formula & system & functional & remark & average volume per cation [Å3] \\
\hline
P42/nmc tetragonal HfO₂ containing 6.25% lanthanum and 3.12% molybdenum on the metal sites & stress-free, one quasi-random Hf29La2MoO64 cell & r²SCAN+rVV10 & the tetragonal cell is distorted, and is tetragonal only on average & 33.80 \\